Calculated properties

Within HSE06, tetragonal AgMn₂InTe₄ (I-42m) is found to have a calculated direct band gap of 2.13 eV and a calculated E_g^SOC of 1.95 eV. tetragonal MgBeTe₂ (I-42d) was studied in HSE06+D3, where its V/N equals 26.1 Å3/atom.